| Crystal | Symmetry | Case | Theory | Remark | Result |
|---|---|---|---|---|---|
| magnesium aluminum oxide spinel | - | substitutional scandium on the magnesium site | r2SCAN | this charge state isn't settled | d_min(Sc–O), q = 0 2.05 angstrom; displacement of Sc from the lattice site in charge state 0 0.02 angstrom |
| reaction C2H5* → C2H4* + H* on Al-terminated Al3Ta(110) precovered with 4.3 C2H5 per nm² | - | 1.4 nm² of surface per periodic cell | harmonic transition-state theory on optB88-vdW//rev-vdW-DF2 | the same calculation in rev-vdW-DF2 missed its lab check on clean surfaces' barriers | log10 of the rate constant of the forward reaction in s⁻¹ at 200 °C 1.1; log10 of the rate constant of the forward reaction in s⁻¹ at 300 °C 3.1; log10 of the rate constant of the forward reaction in s⁻¹ at 400 °C 4.5; log10 of the reverse rate coefficient in s⁻¹ per surface site at 300 °C, for unit coverages of the reacting species 2.8 |
| an O vacancy with added F near the interface of orthorhombic Hf0.5Zr0.5O2(100) on amorphous SiO2 | - | 5.7 Å into the amorphous SiO2 from interface 1 | HISS | one site in one model; shallow levels aren't counted | most stable charge state for E_F at the valence band maximum of orthorhombic Hf0.5Zr0.5O2 1 e; thermodynamically stable charge state at E_F = E_CBM of orthorhombic Hf0.5Zr0.5O2 -1 e |
| hexagonal La2O3 | P-3m1 | Sr on La's site next to a vacancy of O, charge -1, on the O site with 6 La at 2.73 Å, atom: Sr with 6 O at 2.42 to 2.88 Å, part of the defect | r2SCAN ΔSCF | such values missed their lab check, which had only other elements | Sr 3d XPS chemical shift vs. Sr on the La site (q = -1) -0.38 eV; initial-state component of the Sr 3d XPS chemical shift, referenced to strontium substituting for lanthanum in the -1 charge state -0.09 eV; final-state screening term in ΔE_B(Sr 3d) relative to Sr_La(q = -1) -0.29 eV |
| amorphous InZnO_x (In/Zn = 1/2) | - | O atom (bonded to 1 In and 2 Zn; to 2 In and 2 Zn without the defect; 2.77 Å from the defect) at an O vacancy holding two H (charge +2; as one H on metal and a hydroxyl; the missing O was bonded to 1 In and 3 Zn; nearest metals Zn at 1.9 Å, Zn at 2.0 Å, In at 2.2 Å, Zn at 2.2 Å and Zn at 2.8 Å) | r2SCAN | such values missed their lab check; a learned potential made the glass | electric quadrupole coupling constant C_Q of the O-17 nucleus 4.81 MHz; EFG tensor asymmetry 0.75 |
| SiO2 on Si0.75Ge0.25(110) pseudomorphic to Si | - | Si atom (bonded to 3 O at 1.60 to 1.64 Å and 1 Si at 2.42 Å; 1.2 Å from the defect's centre; 1.8 Å into the amorphous SiO2 from the interface) at an O vacancy (charge 0; 0.6 Å into the amorphous SiO2 from the interface) in a stack | PBEsol ΔSCF on HSE06 geometries | atoms' shifts narrowly missed their lab check; one small model of the interface; the frozen core made Si's shifts 12% too large in test molecules | ΔE_B(Si 2p) relative to the same atom in the defect-free system -0.69 eV; Si 2p initial-state shift referenced to the same atom without the defect 0.09 eV; final-state (screening) contribution to the Si 2p binding energy shift relative to the same atom in the defect-free structure -0.78 eV |
| interstitial La atom in normal-density a-SiO2 generated by bond switching | - | +1 charge state, Fermi level at the middle of the gap, averaged over supercells using the most stable site in each | r2SCAN+rVV10 on r2SCAN geometries | not checked against measurements; the glass is a bond-switching model | solution energy referenced to bulk La -1.66 eV; E_sol (ref. free La atom) -5.88 eV |
| V_O with added H near the a-HfO2/a-Al2O3 interface | - | d_int = 1.9 Å (in a-HfO2, from interface #1) | HSE06 | one site in one model; not checked against measurements | H dissociation energy to interstitial H 5.8 Å into a-HfO2, E_F at the CBM of a-HfO2 -0.51 eV |
| hydroxylated α-Al2O3(0001) surface with 15.3 nm⁻² of bridging OH | - | reaction O-H* + O-Zn(OH)* → (O)2Zn* + H2O (condensation; following O-H* + ZnMe2 → O-ZnMe* + CH4 and then O-ZnMe* + H2O → O-Zn(OH)* + CH4; the grafted Zn is bonded to one O and two OH of the surface), calculated in a cell of 1.37 square nanometers | HSE06-D3(BJ)//r2SCAN+rVV10 | not checked against measurements | energy of the separated products relative to the initial state 2.29 eV; energy of reaction to the separated products at the best site found 1.01 eV; reaction energy excluding product desorption 1.01 eV; desorption energy E_des of the gaseous product 1.28 eV |
| amorphous SiO2 surface with 2.1 trimethylsiloxy and 2.1 OH groups per nm² | - | band of the bend of OH bonded to Si (mixed with the Si-O stretch of OH bonded to Si; motion of the slab's own bonds; one mode per cell), cell covering 1.5 square nanometres | r2SCAN+rVV10 | one small patch, and a learned potential made the glass | weight of the assigned motion in the band 49 % |
| amorphous InGaZnO_x (In/Ga/Zn molar ratio 1/1/4) | - | O atom (bonded to 1 In and 3 Zn; 2.60 Å from the defect) at an O vacancy holding one H (charge -1; as H on metal; the missing O was bonded to 1 In and 3 Zn; nearest metals Zn at 1.7 Å, Zn at 1.9 Å, Zn at 2.0 Å, In at 2.4 Å and Zn at 3.6 Å) | r2SCAN | such values missed their lab check; a learned potential made the glass; it may ionize in a larger cell; metals trap two of the electrons, and in HSE06 such forms are almost never as stable as charge +1; includes a lasting rearrangement of the glass; the sign means little, as η is near 1 | electric quadrupole coupling constant C_Q of the O-17 nucleus -2.01 MHz; EFG tensor asymmetry 0.91 |
| monoclinic hafnium dioxide | No. 14 | defect pair of substitutional scandium on the hafnium site and substitutional niobium on the hafnium site, ground-state structure at each charge state q | r2SCAN | not checked against measurements | lowest principal value of the force dipole tensor at defect charge q = 0 (positive when it dilates the crystal) -6.1 eV; middle principal value of the elastic dipole tensor P_ij at q = 0 (positive = expands the crystal) -3.8 eV; maximum eigenvalue of the elastic dipole tensor P_ij for q = 0 (positive = expansive) -2.9 eV |
| wurtzite cadmium(II) sulfide | - | substitutional rhodium on the cadmium site | r2SCAN+rVV10 with HSE06 band edges | less sure for a partly filled d or f shell; a charge may not be stable | (2+/1+) thermodynamic transition level above the valence band edge 0.22 eV; (2+/1+) thermodynamic transition level below the conduction band edge 2.01 eV |
| CoCl2(10-14) plus one CoCl2 unit | - | added Co atom (originally bonded to 4 Cl) carrying 1 THF, simulation cell with a 1.49 nm² cross-section parallel to the surface | r2SCAN+rVV10 | - | Bader net atomic charge (NAC) of Co 1.18 e; net Bader charge of all ligands 0.08 e; outward shift of the Co atom 0.78 angstrom; shortest cobalt–surface bond length 2.25 angstrom; remaining back-bond count of the Co atom to the surface 2 |
| α-gallium(III) nitride | - | defect pair of a missing gallium atom and substitutional cadmium on the gallium site, total spin moment of 2 μB in the -2 charge state and 1 μB in the -3 charge state | HSE06 | the pair isn't bound at some charges; such energies were too low in their lab check | vertical emission energy for radiative electron capture at charge state -2 0.47 eV; vertical optical ionization energy, electron to the conduction band, initial charge state -3 1.63 eV; E_em^vert (h⁺ capture, initial q = -3) 1.58 eV; vertical photoionisation energy for hole release from charge state -2 2.75 eV |
| a perfect crystal of hcp Ru | - | pulled normal to (11-21) at 0 K with the lateral lattice held and no shear, in its smallest cell, which allows no slip, tension positive | PBEsol | - | normal stress σ_n (ε = 0%) 0.1 GPa; normal stress σ_n (ε = 3%) 16.6 GPa; normal stress σ_n (ε = 6%) 29.0 GPa; normal stress σ_n (ε = 9%) 37.9 GPa; normal stress σ_n (ε = 12%) 44.0 GPa; normal stress σ_n (ε = 15%) 47.8 GPa |
| reaction cyclo[CH2CH2CH2CHCHCH]* → chd* + H* on Si/Ti-terminated C54-TiSi2(131) (axes a < b < c) | - | chd: 1,3-cyclohexadiene | r2SCAN+rVV10//rev-vdW-DF2 | not checked against measurements | reaction energy E_rxn, non-interacting separate adsorbates 0.14 eV |
| wet-etch step in which H2O2 cleaves the In-N bond of In(OH)F(H2O)-NHIn(OH)2(H2O), a cluster representing InN, in water without breaking its own O-O bond | - | 3 extra explicit H2O, [etchant] = 1 M, incoming ligand coordinates to the metal first | ωB97M-V/SMD//B3LYP-D4 | this method missed its lab check; the change with temperature is unreliable; the metal has fewer neighbors than in many solids, so may react far more easily than its film; the metal may hold too few waters; ωB97M-V's barriers on metals are below measured ones; forms with a further bridge, which can be much lower, were left out | ΔG‡(80 °C, largest rise from reactants or any earlier minimum, incl. off-path) 70.9 kJ/mol; log10(k_Eyring/s⁻¹) per bond at 80 °C with 1 mol/L etchant 2.4 |
| pristine Pt(111) | - | C atom (in CH3; bonded to 3 H, and to Pt of the surface) of reacted SiMe3(NHSiMe3) (split into C5H16NSi2 (on Pt) and CH3 (on Pt)), adsorption density 0.94 nm⁻² | r2SCAN+rVV10 | other products may be lower | C-H bond distance 1.09 angstrom; carbon–platinum bond distance to the surface 2.07 angstrom; vertical offset Δz from the highest non-H atom of the pre-adsorption surface 2.2 angstrom |
| gas-phase ion-pair formation e⁻ + ZrCl(NMe2) → ZrCl⁻ + NMe2⁺ (rearranged) + e⁻ | - | - | PBE0-D3(BJ)//ωB97X-D3(BJ) | not checked against measurements; a ground state's spin is unsure | 0 K thermochemical limit for the reaction 8.85 eV |
| Se vacancy with added 2 H near the interface of amorphous Al2O3 on monolayer WSe2 | - | z = 1.6 Å into the WSe2 monolayer, with z = 0 at interface 1 | TASK | one site in one model; one charge is only metastable; includes a wider rearrangement of the stack; the same calculation in HSE06 missed its lab check | ε(-2/-3) − E_VBM (monolayer WSe2) 2.12 eV |
| hydroxylated m-ZrO2(-111) at a bridging OH coverage of 4.5 nm⁻² | - | N atom (in C7H12NZr; bonded to 2 C and Zr, and to Zr of the surface) of the adsorbed product of the step O-Zr(C5H5)(NMe2)2* → O-ZrH(C5H5)(NMe2)* + MeN=CH2 (earlier: ZrCp(NMe2)3 binds at O-H and loses NMe2 as HNMe2), adsorption density 0.75 nm⁻² | r2SCAN ΔSCF on r2SCAN+rVV10 geometries | not checked against measurements; the product may have lower forms | nitrogen 1s core-level binding-energy shift relative to gas-phase CpZr(NMe2)3 N bonded to 2 C and Zr, averaged over 3 atoms -0.22 eV; initial-state part of the N 1s shift (relative to N bonded to 2 C and Zr in gaseous ZrCp(NMe2)3, a mean over 3 such atoms) 0.79 eV; final-state (screening) part of the N 1s shift (relative to N bonded to 2 C and Zr in gaseous ZrCp(NMe2)3, a mean over 3 such atoms) -1.01 eV |
| amorphous Si3N4 slab bearing 4.3 NH2 and 4.3 NH per square nanometer of surface | - | band of the scissor of NH2 bonded to Si (4 modes per cell) at the reacting site before the step N-H* + HfCl4 → N-HfCl3* + HCl, cell covering 1.2 square nanometres | rev-vdW-DF2 | not checked against measurements; one small patch, and a learned potential made the glass | out-of-plane IR intensity per cell 88 km/mol |
| dissociation of adsorbed SiH2Cl2 into SiH2Cl* and Cl* on the Ru/Si-terminated (110) surface of CsCl-type RuSi at an extra Si precoverage of 14.4 nm⁻² | - | 0.97 nm² of surface per periodic cell | RPBE//rev-vdW-DF2 | the reactant is unbound in this method, so this means little | activation barrier relative to the adsorbed reactant 1.23 eV |
| cubic diamond (carbon) | - | sodium interstitial, q = -1, n_def = 1 × 10²⁰ cm⁻³, no scattering by free carriers | PBEsol (partly with r2SCAN force constants) + T-matrix and Boltzmann transport | the same calculation in r2SCAN missed its lab check on dopants that give free carriers; from a small supercell, whose images affect the defect strongly | lattice thermal conductivity κ_L at 300 K for a boundary mean free path of 20 nm 55.2 W/(m·K); lattice thermal conductivity κ_L at 300 K for a boundary mean free path of 100 nm 121 W/(m·K); lattice thermal conductivity κ_L at 300 K for a boundary mean free path of 1000 nm 204 W/(m·K) |
| GaN/Si3N4 heterostructure formed on the polar surfaces of GaN | - | Si dangling bond (backed by three N) with added OH (charge 0; 1.4 Å into the amorphous Si3N4 from the interface at the N face (000-1) of GaN; nearest its centre are O at 0.5 Å, H at 1.0 Å and Si at 1.3 Å) in a stack | PBEsol on HSE06 geometries | atoms' shifts narrowly missed their lab check; one small model of the interface | defect-induced initial-state Si 2p core-level shift for one atom 3.5 Å from the defect center 0.02 eV; defect-induced initial-state Si 2p core-level shift for one atom 3.6 Å from the defect center 0.01 eV; defect-induced initial-state Si 2p core-level shift for one atom 3.7 Å from the defect center 0.07 eV; defect-induced initial-state Ga 2p core-level shift for one atom 4.1 Å from the defect center -0.04 eV |
| amorphous GaZnO_x (Ga/Zn = 2/1) | - | O atom (of a hydroxyl; neighbours Ga at 1.84 Å (which has 4 O), Ga at 1.93 Å (5 O); H at 1.008 Å; 1.01 Å from the defect) at interstitial H (charge +1; as a hydroxyl; nearest metals Ga at 2.3 Å, Ga at 2.5 Å, Ga at 2.5 Å, Ga at 2.7 Å and Zn at 2.8 Å) | r2SCAN | not checked against measurements; a learned potential made the glass; includes a lasting rearrangement of the glass; without the cell's charged background, about 0.2 eV higher per unit of positive charge; with the core hole its sign may differ | initial-state O 1s core-level binding energy shift relative to the O average in the defect-free film 0.66 eV; initial-state O 1s core-level binding energy shift relative to the same atom in the defect-free structure 0.99 eV |
| polar orthorhombic Hf0.5Zr0.5O2 (space group 29) with cation-site Sr at 6.25% and compensating O vacancies on 3.12% of the O sublattice | - | (001) film, -2% biaxial strain, Hf15Zr15Sr2O62 SQS cell, homogeneous polarization switching with polar and spacer layers interchanged | r2SCAN | the same calculation in r2SCAN+rVV10 missed its lab check; real films switch at far lower fields | intrinsic coercive field for forward switching, from the steepest slope of the energy path 7.3 MV/cm; E_c,int from the path's maximum slope, backward direction 1.5 MV/cm |
| monoclinic (P21/c) Hf0.5Zr0.5O2 where Al and Sc occupy 3.12% and 3.12% of the cation sites and compensating vacancies occupy 1.56% of the O sites | - | zero stress, one Hf15Zr15AlScO63 special quasirandom structure (SQS) | HSE06 on r2SCAN+rVV10 geometries | not checked against measurements | HOMO offset relative to the polar orthorhombic Pca2_1 phase, with levels aligned at the anions 0.00 eV; CBM position referenced to the CBM of the polar Pca21 phase, using anion alignment 0.03 eV |
| Ge dangling bond (backed by three Ge) with added NH2 near the GeO2/Ge(001) interface | - | 0.8 Å on the germanium side of interface no. 1 | r2SCAN | one site in one model; the site was built around H, so may be tight; a lower structure may be missing; not checked against measurements | E_B vs. free NH2 radical, positive if bound, constant charge 0 2.69 eV; NH2 binding energy (positive = bound), free-radical reference, Fermi level at the top of the Ge valence band 2.55 eV; E_bind (gas-phase NH2 radical reference, >0 = bound), E_F at midgap of Ge 2.42 eV; E_b relative to an isolated NH2 radical (positive if bound), E_F at the conduction-band minimum of Ge 2.29 eV |
| protonolysis reaction Al(C2H5)3(g) + CH3CH2OH(g) → Al(CH3CH2O)(C2H5)2(g) + C2H6(g) | - | - | transition-state theory with Eckart tunneling on PBE0-D3(BJ)//ωB97X-D3(BJ) | the same calculation in ωB97M-V missed its lab check on rates; overstated, as the saddle lies below the reactants | log10(k_∞/cm³ molecule⁻¹ s⁻¹) at 100 °C -11.1; log10(k_∞/cm³ molecule⁻¹ s⁻¹) at 200 °C -12.0; log10(k_∞/cm³ molecule⁻¹ s⁻¹) at 300 °C -12.5; log10(k_∞/cm³ molecule⁻¹ s⁻¹) at 400 °C -12.9 |
| amorphous GaZnO_x (Ga/Zn = 1/1) | - | O atom (bonded to 1 Ga and 2 Zn at 1.84 to 1.99 Å), no defects, quench #3 | r2SCAN | such values missed their lab check; a learned potential made the glass | electric quadrupole coupling constant C_Q of the O-17 nucleus 4.37 MHz; EFG tensor asymmetry 0.38 |